| Crystal | Symmetry | Case | Functional | E_CBM − ESS (lowest unoccupied surface state) [eV] | Isotropic surface stress f (tensile positive) [N/m] |
|---|---|---|---|---|---|
| MgBi2S4 (100) surface | C2/m, #12 | top layer Bi, then S | r2SCAN meta-GGA | 1.20 | 0.2 |